DFT results

formula  case  method  remark  result
interstitial H in amorphous Ga-Zn oxide (Ga:Zn = 5:1)  174-atom sample no. 6  r2SCAN  a learned potential made the glass; the activation energy is too high, to judge by measurements  effective long-range hopping barrier with the deepest site as energy zero, charge +1 1.87 eV
orthorhombic SmAlO3  -  PBEsol  -  static dielectric constant κ (at 0 K) 19
InGaZnO4 quenched into the amorphous state at 270 K ps⁻¹  O atom (bonded to 2 In and 1 Zn at 1.99 to 2.10 Å), quenched structure 6, no defects  r2SCAN  such values missed their lab check; a learned potential made the glass  oxygen-17 quadrupolar coupling C_Q 3.60 MHz; quadrupole asymmetry parameter η 0.35
tausonite (SrTiO3)  substitutional Ru impurity at the Sr site  HSE06  -  zero-phonon line (ZPL) for hole capture at q = +1 1.78 eV; lattice reorganization energy λ (h⁺ capture, initial q = +1) 0.89 eV; mean energy of the phonons coupled to hole capture by a centre of charge +1 69 meV; lower-bound Huang-Rhys factor for capture of a hole by the defect with charge +1 13.0; classical energy barrier for hole capture by multiphonon emission at charge +1 0.22 eV; PL peak position for radiative hole capture by the +1 charge state 0.88 eV
CH3CHC(O)CHCCHC* → CH2CHC(O)CHCCHC* + H* on Ru(0001)  -  RPBE//rev-vdW-DF2  -  reaction barrier measured from the adsorbed reactant 0.44 eV
N-doped amorphous In-Ga-O (one N_O, In:Ga = 1:2)  at an O site originally bonded to Ga at 1.79 Å, Ga at 1.83 Å, Fermi level at the conduction band minimum, against ½N2 and ½O2  r2SCAN  a learned potential made the glass; not checked against measurements, and a related check on crystals missed; one site in one model  defect formation energy, q = +1 5.38 eV; defect formation energy, q = -1 3.83 eV
hydroxylated m-HfO2(-111) (2.3 terminal OH nm⁻², 2.3 bridging OH nm⁻²)  reaction O-H* + Hf(NEtMe)4 → O-Hf(NEtMe)3* + HNEtMe (first ligand exchange), 1.31 nm² supercell  HSE06-D3(BJ)//r2SCAN+rVV10  not checked against measurements; includes a rearrangement after desorption  E_des (product) -0.12 eV
amorphous indium-gallium oxide (1:1 In:Ga)  O atom (bonded to 2 In and 2 Ga; 2.78 Å from the defect) at an O vacancy holding one H (charge +1; as H on metal; the missing O was bonded to 3 In and 1 Ga; nearest metals Ga at 1.8 Å, In at 2.3 Å, In at 2.4 Å, Ga at 3.2 Å and In at 3.3 Å)  r2SCAN  not checked against measurements; a learned potential made the glass; without the cell's charged background, about 0.2 eV higher per unit of positive charge; with the core hole its sign may differ  O 1s binding energy shift without final-state effects, relative to the O average in the defect-free film 0.51 eV; initial-state contribution to the O 1s binding energy shift, referenced to the same atom with no defect present -0.12 eV
monoclinic P21/c phase of Hf0.5Zr0.5O2 with 6.25 cat.% La, a compensating O-vacancy site fraction of 1.56% and an uncompensated one of 3.12%  fully relaxed, single Hf15Zr15La2O61 SQS  r2SCAN+rVV10  -  Z*(La), mean 4.04 e; Z*(Hf), mean 5.16 e; Z*(Zr), mean 5.08 e; Z*(O), mean -2.65 e
AlAs  interstitial H next to an As vacancy defect, lowest-energy configuration for each charge state  r2SCAN  not checked against measurements  defect relaxation volume for q = 0 -16.7 Å3; minimum dE_f/dε over defect orientations for biaxial tensile strain in the (001) plane, charge state 0 3 meV/%; largest (most positive or least negative) strain derivative of the formation energy among defect orientations, (001) biaxial tension, q = 0 241 meV/%; rate of change of the formation energy with uniaxial-stress tensile strain along [110], q = 0, lowest value over orientations 2 meV/%; strain sensitivity of the defect formation energy under [110] uniaxial tensile stress, signed maximum over orientations (q = 0) 128 meV/%
O3 precursor or gas species adsorbed on hydroxylated anatase TiO2(001), terminal OH site density 4.7/nm²  adsorbed as the whole molecule, 0.78 per square nanometre  RPBE-D3//r2SCAN+rVV10  not checked against measurements; the real surface's reconstruction is left out  Ead (negative values indicate attraction to the surface) -0.06 eV
the second intermediate in the aqueous cleavage of the Si-N bond of Si(NHSiH3)2(NH2)-NH2 (a cluster model of silicon nitride) by acid hydrolysis with H3O⁺  3 further explicit waters, etchant at 1 mol/L, associative path; at this point: adduct  ωB97M-V/SMD//B3LYP-D4  -  Si-N Wiberg bond order (bond to the leaving group) 0.73; IAO-derived charge of the silicon center 1.72 e; leaving N atom charge (IAO) -1.00 e; bond order (Wiberg) of the new Si–O linkage 0.49